* calcite-type aluminum orthoborate (space group R-3c): DFT (r2SCAN) maximum zone-center phonon frequency without the nonanalytic correction 1269 cm-1, position of the strongest Raman peak above 50 cm⁻¹ 938 cm-1, differential Raman cross-section per unit volume of the most intense peak above 50 cm⁻¹ 16.7 10⁻⁹ per cm and steradian, integrated intensity of the strongest Raman mode normalized to the total spectral area 85 %, Raman efficiency summed over all non-longitudinal modes above 50 cm⁻¹ 19.7 10⁻⁹ per cm and steradian